Computed values

According to GGA-PBEsol, transport of a substitutional Ru atom with an accompanying vacancy on the Rh sublattice along the Σ3 (112)[11̄0] symmetric tilt grain boundary of CsCl-prototype RhAl (remark: not checked against measurements) has a segregation energy from the same defect in bulk RhAl (negative if bound) of -0.03 eV.